Simulation summary

PBEsol gives Al4GaNP4 (space group Imm2, #44) (uniaxial strain ε = +2% along [001]) a volume of 18 Å³ per atom.
optB88-vdW gives CSe2 (carbon diselenide) (space group P4_2/mnm, #136) (pressurized to 1.5 GPa) (remark: doubtful) a hole mass (harmonic mean over directions) of 0.646 m_e.
PBEsol gives Y3Au2Ag3 (space group P-62m, #189) (uniaxial strain ε = +3% along [11-20]) a density of states within about 0.2 eV of the Fermi level of 0.589 states/eV per atom, an energy relative to the unstrained cell of 5.034 meV/atom and a uniaxial stress, positive in tension of 2.489 GPa.
r2SCAN gives Ga2Al5Bi7 (space group R3m) an energy of formation of 0.0 eV per atom.
r2SCAN predicts that Nb2FeIr (space group P4/mmm, #123) has a density of states within about 0.2 eV of the Fermi level of 0.943 states/eV per atom, a mean Fermi velocity of 4.194 10⁵ m/s, a spin polarisation near the Fermi level of -18.74 % and a largest spin moment on one atom of 2.664 μB.
G0W0+BSE gives Au2CO3 (space group P21/m) a binding energy of the lowest direct exciton of 0.340 eV.
r2SCAN gives V2FePt9 (space group P4/mmm, #123) a net moment of 0.6 μB per atom.
HSE06 gives Cu3SbTe4 (space group I-42m) (+2% biaxial strain in the (001) plane) a density of states within about 0.2 eV of the Fermi level of 0.117 states/eV per atom.
PET-OMat-S (machine-learned potential) predicts that MnFe2In3 (space group P4/mmm, #123) (remark: not the ground state) has an elastic constant C44 of 45.26 GPa, a Poisson's ratio (Hill average) of 0.335, a longitudinal speed of sound in a polycrystal of 3.623 km/s, a transverse speed of sound in a polycrystal of 1.805 km/s and an elastic Debye temperature of 235.1 K.
r2SCAN predicts that Cd2SSe (space group P3m1, #156) has a hole mass (harmonic mean over directions) of 0.343 m_e.
r²SCAN+SOC gives Ca5PdAg4 (space group P4/mmm) (+1% uniaxial strain along [100], other dimensions held) a density of states within about 0.2 eV of the Fermi level of 0.575 states/eV per atom, an energy relative to the unstrained cell of 0.542 meV/atom and a uniaxial stress, positive in tension of 0.602 GPa.
r2SCAN predicts that Ir3CuAl6 (space group P3m1) (+2% biaxial strain in the (0001) plane) has a strain normal to the (0001) plane of -1.266 %.
LDA gives SrZrN2 (space group R-3m, #166) a volume of 14 Å³ per atom.
r2SCAN predicts that HfZr3Co4Fe4In4 (space group P-43m) has a volume of 15 Å³ per atom.
PBEsol gives Sc4Rh3Cu (space group P4/mmm, #123) a density of states within about 0.2 eV of the Fermi level of 0.483 states/eV per atom.
PBEsol gives NbNi6Ge6 (space group P6/mmm, #191) a bulk modulus of 181 GPa.
PET-MAD-S 1.6 (machine-learned potential) gives BaSrCa2Zn4Ge4 (space group C2/m) a shear modulus (Hill average) of 38.09 GPa, a Young's modulus (Hill average) of 91.83 GPa, a Poisson's ratio (Hill average) of 0.205, a longitudinal speed of sound in a polycrystal of 4.535 km/s, a transverse speed of sound in a polycrystal of 2.761 km/s and an elastic Debye temperature of 315.9 K.
PBEsol predicts that Sr5N2Se2 (space group C2/m, #12) ((001) plane strained biaxially by -1.5%) has a mean electron mass of 0.24 electron masses.
PBEsol gives CoPt7Ge4 (space group Pm) (+2% biaxial strain in the (001) plane) a volume of 15 Å³ per atom.
r²SCAN+D3(BJ) gives TaPt2Se3Te3 (space group Cm, #8) (pressurized to 4 GPa) a density of states within about 0.2 eV of the Fermi level of 0.469 states/eV per atom.
rVV10 gives C8H14O4 (space group P1, #1) (pressurized to 2 GPa) (remark: doubtful) a hole mass (harmonic mean over directions) of 3.160 m_e.
HSE06 gives Zn2SnGeW2O12 (space group P-3, #147) a calculated smallest direct gap of 3.946 eV.
r²SCAN+D3(BJ) predicts that ZrTe5 (zirconium pentatelluride) (space group Cmcm, #63) has a volume of 34 Å³ per atom.
PET-OMat-S (machine-learned potential) gives Ru2Cu4Al5In3 (space group C2) a bulk modulus of 104 GPa.